Calculated properties

ordered Hf0.6Ti0.4N (Immm, no. 71) by PBE => enthalpy of formation -1.71 eV per atom
Na2ReI4Br2, ultrathin sheet by PBEsol => enthalpy of formation -0.79 eV per atom
ZnSnO3 (C2/m) by MACE-MPA-0 (machine-learned potential) => enthalpy of formation -1.67 eV per atom
Sc3In2GaN6 (P2/m, no. 10) by PBEsol => enthalpy of formation -0.97 eV per atom
In2AlNP2 (P3m1) by PET-OMat-S (machine-learned potential) => enthalpy of formation -0.17 eV per atom
Tl2ScAlF8 (I4/mmm, no. 139) by SCAN (remark: doubtful: it includes the strain energy of another functional's geometry) => enthalpy of formation -3.33 eV per atom
Ti2V2GeSi7 (C2) by r²SCAN (remark: doubtful: it includes the strain energy of another functional's geometry) => enthalpy of formation -0.43 eV per atom
L12 HfRh3 by optB88-vdW (remark: doubtful: it includes the strain energy of another functional's geometry) => enthalpy of formation -0.77 eV per atom